Computed values

CuSrSF (P4/nmm), (100) surface, 13.6 Å film by HISS -> VBM depth below vacuum 4.75 eV
ZrCaP2, (11-20) thin film, about 9 Å thick (on the ordered crystal's own axes), with Mg for the outermost Ca by HSE06 hybrid DFT -> VBM depth below vacuum 4.61 eV